Computed values

[r2SCAN] PbHg2S3 in Cc, no. 9 (remark: doubtful: the cell's symmetry or starting geometry may have kept it from a lower structure; without LO-TO splitting): highest Γ-point phonon frequency = 276 cm^-1
[LDA] GeSc2Te4 in R-3m, no. 166, (0001) biaxial strain, ε = +1.5% (remark: without LO-TO splitting): highest Γ-point phonon frequency = 241 cm^-1